Computed values

* CuAlSSe (Cc), As substituting for S, 1 in 10: optB86b-vdW computed largest energy gap near the Fermi level 1.335 eV, computed energy gap between occupied and unoccupied states 0.000 eV